First-principles data

When YSiO (R-3m, #166) is calculated with HSE06, the calculated band gap is 1.2 eV.
We ran HSE06 on CsKC2 (Pnma) and found that its calculated band gap is 4.8 eV.
When GaZn<sub>4</sub>Sc<sub>5</sub> (P4/mmm, #123) is calculated with r2SCAN, the calculated band gap is 0.0 eV.
We ran HSE06 on CoWP<sub>2</sub>O<sub>8</sub> (P2<sub>1</sub>/m, #11) and found that its calculated band gap is 1.7 eV.